DFT results

low-density a-InGaZnO4 (ρ = 4.75 g/cm³), O atom (bonded to 1 In, 1 Ga and 2 Zn at 1.90 to 2.29 Å), sample 8, generated by quenching, no defect introduced / r2SCAN with semicore states (remark: such values missed their lab check; a learned potential made the glass) / quadrupole coupling C_Q of ¹⁷O -2.38 MHz
BH2OH on Mo(321) / r2SCAN+rVV10//rev-vdW-DF2 (remark: the same calculation in rev-vdW-DF2 missed its lab check on binding energies) / harmonic free energy of adsorption at 10 Pa (200 °C) -1.10 eV / harmonic free energy of adsorption at 10 Pa (300 °C) -0.83 eV / harmonic free energy of adsorption at 10 Pa (400 °C) -0.57 eV
cleavage of the Si–O bond by aqueous H2PO4⁻ in the Si(OH)F2-OSiH3 cluster model of SiO2, associative attack at 1 molar etchant, with 3 more water molecules included explicitly / B3LYP-D4/C-PCM (remark: this method missed its lab check) / Gibbs energy rise at 25 °C (between the two points that set ωB97M-V's barrier) 36.3 kJ/mol
wurtzite GaN in P63mc, Sc on Ga's site, neutral, 1e20 defects/cm³, averaged over directions / HSE06 (partly with r2SCAN force constants) + T-matrix and Boltzmann transport (remark: the same calculation in r2SCAN missed its lab check; from a small supercell, whose images affect the defect strongly) / lattice thermal conductivity at 300 K (free paths limited by boundaries to 20 nm) 19.7 W/(m K) / lattice thermal conductivity at 300 K (free paths limited by boundaries to 100 nm) 50.9 W/(m K) / lattice thermal conductivity at 300 K (free paths limited by boundaries to 1000 nm) 106 W/(m K)
wurtzite AlN with Ca on 16.7% of the cation sites and Zr on 16.7% of the cation sites, (0001) film at +3% biaxial strain, one quasi-random Al32Ca8Zr8N48 cell, single domain / DFT (PBEsol) (remark: not checked against measurements) / elastic constant C11 231 GPa / elastic constant C12 112 GPa / elastic constant C13 106 GPa / elastic constant C33 148 GPa / elastic constant C44 92 GPa
zinc blende AlN with B on 16.7% of the cation sites and Y on 16.7% of the cation sites, stress-free, one quasi-random Al32B8Y8N48 cell / HSE06 on r2SCAN+rVV10 geometries (remark: not checked against measurements) / highest filled level relative to the wurtzite phase's (aligned at the anions) 0.19 eV / lowest empty level relative to the wurtzite phase's (aligned at the anions) -0.35 eV
CH3NHC on W(110) / r2SCAN+rVV10//rev-vdW-DF2 (remark: the same calculation in rev-vdW-DF2 missed its lab check) / formation energy (against CH4(g), NH3(g) and H2(g)) 0.99 eV
H/Ge(100)-(2×1) at one H per dimer atom, reaction Ge-H* + Ge2H6 → Ge-GeH3* + GeH4, surface cell area 1.28 nm², p = 10 Pa / transition-state theory on optB88-vdW//r2SCAN+rVV10 (remark: r2SCAN+rVV10 missed its lab check on sticking probabilities; a lower path may exist; with estimated vibrations) / log10 of the rate constant of the reaction from the adsorbed state in s⁻¹ (250 °C) -5.4
As-substituted 2H-MoS2 (P63/mmc, 1% of S replaced, N_As = 3.7×10²⁰ cm⁻³), layered bulk, neutral dopants in a periodic supercell, undoped r2SCAN+rVV10 lattice parameters, without SOC / r2SCAN on r2SCAN+rVV10 geometries (remark: not checked against measurements) / Fermi level below the valence band edge (undoped host with as many holes in jellium) 0.240 eV
interstitial H in amorphous In-Ga-Zn-O with an In:Ga:Zn atomic ratio of 1:2:1, charge state q = +1, hydroxyl with r(O–Zn) = 2.01 Å, r(O–In) = 2.23, 2.34 Å and r(H···O) = 1.68 Å to the next O / r2SCAN meta-GGA (remark: a learned potential made the glass; this method's wavenumbers just missed their lab check) / harmonic O-H stretch wavenumber 3094 cm-1 / O-H bond length 0.997 Å / Bader charge of H 0.61 e
low quartz (silicon dioxide), iron interstitial, lowest-energy configuration for each charge state / DD-r2SCAN (remark: the supercell may bias an open shell's anisotropy; not checked against measurements) / slope of the formation energy with tensile biaxial strain in the (001) plane (charge +1, Fermi level at the valence band top) -63 meV/% / slope of the formation energy with tensile strain under uniaxial stress along [100] (charge +1, Fermi level at the valence band top, minimum over orientations) -46 meV/% / slope of the formation energy with tensile strain under uniaxial stress along [100] (charge +1, Fermi level at the valence band top, maximum over orientations) -16 meV/%
the reaction SiO* → O* + Si* on Si-terminated CoSi2(111) / harmonic transition-state theory on r2SCAN+rVV10//rev-vdW-DF2 (remark: the same calculation in rev-vdW-DF2 missed its lab check on barriers) / log10 of the forward rate constant in s⁻¹ (200 °C) 1.3 / log10 of the forward rate constant in s⁻¹ (300 °C) 3.3 / log10 of the forward rate constant in s⁻¹ (400 °C) 4.8 / log10 of the backward rate constant in s⁻¹ (300 °C, per site at unit coverages) 8.7 / log10 of the reaction probability per collision from the gas (300 °C) 0.0